{"formula": "Cu5AgAu4", "sg": "Pmmm", "xc": "r²SCAN", "nearest-neighbour Cu–Au distance [Å]": 2.68, "nearest-neighbour Cu–Ag distance [Å]": 2.69}
{"formula": "ZrIrSn", "sg": "P-62c", "xc": "r²SCAN", "nearest-neighbour Ir–Sn distance [Å]": 2.71, "nearest-neighbour Zr–Ir distance [Å]": 2.84}
{"formula": "MgIn2Ge", "sg": "P4/mmm", "xc": "r²SCAN", "first-neighbor distance r(In–In) [Å]": 3.08, "nearest-neighbour Mg–Ge distance [Å]": 3.08}
{"formula": "TaKBr3Cl3", "sg": "R3m, #160", "xc": "r²SCAN+rVV10", "nearest-neighbour Ta–Cl distance [Å]": 2.35, "nearest-neighbour Ta–Br distance [Å]": 2.52, "nearest-neighbour K–Br distance [Å]": 3.56}
{"formula": "Ag2O5Se", "sg": "Pnnm, #58", "xc": "r²SCAN", "nearest-neighbour Se–O distance [Å]": 1.63, "nearest-neighbour Ag–O distance [Å]": 2.03}
{"formula": "C8H3BrO4Zn", "sg": "P21/c, #14", "xc": "r²SCAN+rVV10", "nearest-neighbour H–C distance [Å]": 1.08, "nearest-neighbour C–O distance [Å]": 1.26, "first-neighbor distance r(C–C) [Å]": 1.38, "nearest-neighbour C–Br distance [Å]": 1.89, "nearest-neighbour Zn–O distance [Å]": 1.91}
{"formula": "ZnAu2Cu", "sg": "P4/mmm, #123", "xc": "r²SCAN", "nearest-neighbour Au–Zn distance [Å]": 2.71, "nearest-neighbour Cu–Au distance [Å]": 2.71}
{"formula": "K3EuSi3O10H2", "sg": "Pnma, #62", "xc": "r²SCAN", "nearest-neighbour H–O distance [Å]": 1.00, "nearest-neighbour Si–O distance [Å]": 1.60, "nearest-neighbour Eu–O distance [Å]": 2.25, "nearest-neighbour K–O distance [Å]": 2.65}
{"formula": "InSrRbBr6", "sg": "P-31c, #163", "xc": "r²SCAN+rVV10", "nearest-neighbour In–Br distance [Å]": 2.70, "nearest-neighbour Sr–Br distance [Å]": 3.04, "nearest-neighbour Rb–Br distance [Å]": 3.36}
{"formula": "Na2TlAcBr6", "sg": "R3", "xc": "r²SCAN+rVV10", "nearest-neighbour Na–Br distance [Å]": 2.89, "nearest-neighbour Ac–Br distance [Å]": 3.04, "nearest-neighbour Tl–Br distance [Å]": 3.24}
{"formula": "NiSrRb2F6", "sg": "Fm-3m, #225", "xc": "r²SCAN+U", "nearest-neighbour Ni–F distance [Å]": 2.01, "nearest-neighbour Sr–F distance [Å]": 2.36, "nearest-neighbour Rb–F distance [Å]": 3.10}
{"formula": "Tl3Na2KBr6", "sg": "C2/m, #12", "xc": "r²SCAN+rVV10", "nearest-neighbour Na–Br distance [Å]": 2.95, "nearest-neighbour K–Br distance [Å]": 3.16, "nearest-neighbour Tl–Br distance [Å]": 3.18}
{"formula": "Sn4SrTe5", "sg": "Immm, #71", "xc": "r²SCAN+rVV10", "nearest-neighbour Sn–Te distance [Å]": 3.16, "nearest-neighbour Sr–Te distance [Å]": 3.20}
{"formula": "Al3Ag", "sg": "Pmmn, #59", "xc": "r²SCAN", "nearest-neighbour Ag–Al distance [Å]": 2.75, "first-neighbor distance r(Al–Al) [Å]": 2.80}
{"formula": "LaAgRbCl5", "sg": "C2/c, #15", "xc": "r²SCAN+rVV10", "nearest-neighbour Ag–Cl distance [Å]": 2.58, "nearest-neighbour La–Cl distance [Å]": 2.76, "nearest-neighbour Rb–Cl distance [Å]": 3.20}
{"formula": "C14H12CuN6NiO2", "sg": "C2/c", "xc": "r²SCAN+rVV10", "nearest-neighbour O–H distance [Å]": 0.97, "nearest-neighbour C–H distance [Å]": 1.08, "nearest-neighbour C–N distance [Å]": 1.16, "first-neighbor distance r(C–C) [Å]": 1.38, "nearest-neighbour Ni–C distance [Å]": 1.83, "nearest-neighbour Cu–N distance [Å]": 1.94}
{"formula": "NpPa2O6", "sg": "P-3m1, #164", "xc": "r²SCAN+U", "nearest-neighbour Pa–O distance [Å]": 2.19, "nearest-neighbour Np–O distance [Å]": 2.44}
{"formula": "RhHo2Ge2", "sg": "C2/m, #12", "xc": "r²SCAN", "nearest-neighbour Rh–Ge distance [Å]": 2.48, "nearest-neighbour Ho–Ge distance [Å]": 2.97}
{"formula": "Cu5Pt6", "sg": "P1, #1", "xc": "r²SCAN", "first-neighbor distance r(Cu–Cu) [Å]": 2.58, "nearest-neighbour Pt–Cu distance [Å]": 2.59}
{"formula": "Cu4Dy4K2S9", "sg": "C2/m, #12", "xc": "r²SCAN", "nearest-neighbour Cu–S distance [Å]": 2.33, "nearest-neighbour Dy–S distance [Å]": 2.67, "nearest-neighbour K–S distance [Å]": 3.14}
{"formula": "C24H32Br2N4O6", "sg": "P-1", "xc": "r²SCAN+rVV10", "nearest-neighbour H–O distance [Å]": 1.02, "nearest-neighbour H–N distance [Å]": 1.03, "nearest-neighbour C–H distance [Å]": 1.08, "nearest-neighbour C–O distance [Å]": 1.22, "nearest-neighbour C–N distance [Å]": 1.33, "first-neighbor distance r(C–C) [Å]": 1.38}
{"formula": "TlFrF2", "sg": "C2/m, #12", "xc": "r²SCAN", "nearest-neighbour Tl–F distance [Å]": 2.33, "nearest-neighbour Fr–F distance [Å]": 2.97}
{"formula": "Co2Zr2Y", "sg": "I4/mmm, #139", "xc": "r²SCAN", "first-neighbor distance r(Co–Co) [Å]": 2.19, "nearest-neighbour Zr–Co distance [Å]": 2.62, "nearest-neighbour Y–Co distance [Å]": 3.30}
{"formula": "PtCuSbSe3", "sg": "P212121, #19", "xc": "r²SCAN", "nearest-neighbour Cu–Se distance [Å]": 2.37, "nearest-neighbour Pt–Se distance [Å]": 2.44, "nearest-neighbour Sb–Se distance [Å]": 2.69}